First-principles data

tetragonal Dy₂Mn₃Si₅ (P4/mnc) by r2SCAN meta-GGA (remark: 4f moments left out; the magnetic order is undecided) => magnetic moment per atom 0.2 Bohr magnetons per atom
rhombohedral RhBO₃ (R-3c) by HSE06 hybrid DFT => minimum vertical separation between the two lowest conduction bands near the CBM (HSE06, up to 5 eV) 0.65 eV
rhombohedral Gd₃InO₆ (R-3) by r²SCAN+rVV10, with faces that a learned potential relaxed and DFT didn't => formation energy of a 5 nm nanoparticle from MLIP-relaxed slabs (no DFT relaxation) -3.135 eV/atom
tetragonal BaPd₂Zn₂ (I4/mmm), (103) surface plane by r2SCAN meta-GGA (remark: on (103), S next to Ba, H to Ba, Pd and Zn) => final-state energy for H₂S dissociation onto adjacent sites (r2SCAN) -1.68 eV
C49 HfSi2 (Cmcm), compare: mixture by LDA against the same mixture relaxed again => LDA energy relative to the mixture of competing phases -66 meV/atom
monoclinic ZnSnF₄ (C2) by rev-vdW-DF2 => magnetic moment per atom 0.0 Bohr magnetons per atom
Ni2BiS (Pmma) by r²SCAN+rVV10 => mean atomic volume 18 Å³ per atom
orthorhombic Al₂SeO₆ (Pnnm) by r2SCAN meta-GGA => ΔH_f -2.1 eV/atom
HfTeSe (P21/m), (001) surface, slab: large by BEEF-vdW, on RPBE's structures => H adsorption energy (BEEF-vdW) 1.08 eV
α-alumina by HSE06 hybrid DFT => ΔH_f -3.2 eV/atom [observed: formation enthalpy -1675.7 kJ/mol (α)]
tetragonal Nd₂CdSb₄ (P-4m2) by r²SCAN+rVV10 (remark: 4f moments left out) => magnetic moment per atom 0.0 Bohr magnetons per atom
AgPtPS2 (P21/c) by HSE06 hybrid DFT => ΔH_f -0.4 eV/atom
triclinic Sc₁₁Nb₃O₂₄ (P1), (12-1) surface plane by HSE06, as a correction to r²SCAN+rVV10 (remark: a learned potential puts a cut that couldn't be used 0.21 J/m² lower) => HSE06 ionization potential 7.74 eV, depth of the HSE06 conduction band minimum below the vacuum level 2.94 eV
orthorhombic Ca₂TiO₄ (Pbam), (111) surface plane by r2SCAN meta-GGA => surface energy 0.9 J m-2
hexagonal NdMgHg (P-62m), (30-31) surface plane by r2SCAN meta-GGA => surface energy 1.1 J m-2
Sr2AgScO4 (P21/c) by r2SCAN meta-GGA => density ρ 4.87 g/cc, E_compound − E_competing phases 67 meV/atom, energy of cohesion 5.41 eV/atom
Ti3Ge (P42/n) by r2SCAN meta-GGA => B_0 127 GPa
orthorhombic SrZn₂O₃ (Immm) by HSE06 hybrid DFT => calculated E_g^dir 3.70 eV
orthorhombic Sr₂Ni₂GeN (Immm) by r²SCAN+rVV10 => B_0 82 GPa
monoclinic Na₂Mo₃Te₃O₁₆ (C2), (001) surface plane by r²SCAN+rVV10 => EA (semi-local DFT) 3.90 eV, semilocal IP 6.57 eV
rhombohedral ZnAlAsS (R3m), (11-20) surface plane by the study of adsorption in HSE06 (starting from r²SCAN's structures) => E_ads(O) from HSE06 0.23 eV, E_ads(S) from HSE06 0.01 eV, HSE06 adsorption energy of O relative to that of S 0.22 eV
γ-dicalcium silicate (Pnma), interstitial hydrogen atom (Hᵢ) by r²SCAN, against HSE06's band edges => defect donor level below the conduction band edge 2.20 eV, defect acceptor level above the valence band edge 3.73 eV, ionisation energy of the defect's deepest level with respect to the closer band edge 2.20 eV, H⁺ interstitial formation energy at the top of the valence band (chemical potential from H₂ gas) -1.81 eV
orthorhombic MgZr₈ (Cmcm), (021) surface plane by DFT (PBEsol) (remark: perhaps lowered by a distortion) => surface energy 1.8 J m-2
rhombohedral CdC₂S₂O₆F₆ (R-3) by HSE06+D3 => calculated E_g^dir 7.58 eV, calculated electronic band gap E_g with SOC included 7.17 eV, density ρ 2.80 g/cc, E_compound − E_competing phases 129 meV/atom